Experimentally, unstrained PbS (phase not stated) has a band gap of 0.41 eV (bulk crystal).
Task: estimate the HSE06 result for PbS (space group Amm2) (+1% biaxial strain parallel to (001)).
Answer: theoretical band-gap energy 0.77 eV